Computed values

## LaAg₂Al₂ (I4/mmm, tetragonal)
SevenNet-l3i5 (machine-learned potential) results
bulk modulus B0: 71 GPa

## Ga3AlP4 (P-4m2), +0.75% biaxial strain in the (001) plane
BEEF-vdW results
V/N: 21 Å3/atom